{"compound": "solid C3H9BF3P (SMILES C[P+](C)(C)[B-](F)(F)F)", "system": "crystal of discrete molecules packed in P21/m, 2 f.u. in the primitive cell", "method": "rev-vdW-DF2", "mean B-F bond length [Å]": 1.413, "mean B-P bond length [Å]": 2.031, "min. intermol. F-H dist. [Å]": 2.39, "min. intermol. B-H dist. [Å]": 3.05, "min. intermol. C-H dist. [Å]": 2.99}